* interstitial O at the interfaces of SiO2 with both polar surfaces of 4H-SiC, 4H-SiC (000-1) C-face/SiO2, interface 2, 4.9 Å into the 4H-SiC, charge +2 bonded to 1 C and 2 Si, charge -2 bonded to 3 Si: r2SCAN (remark: one site in one model; a metastable level in HSE06; the same calculation in HSE06 missed its lab check) E(-1/-2) − E_V in terms of the 4H-SiC valence band edge 1.77 eV
* C dangling bond (backed by three Si) with added SH near the interface of Al2O3 on 4H-SiC(0001), 1.1 Å deep in 4H-SiC, interface 2, C-face (000-1) 4H-SiC/Al2O3: HSE06 (remark: one site in one model; the glass itself may hold the carrier; a lower structure may be missing; the passivant doesn't stay bonded at the defect; the defect moves or rebonds away from this site; its depth differs with its charge; this method missed its lab check) E(-1/-2) − E_V in terms of the 4H-SiC valence band edge 2.92 eV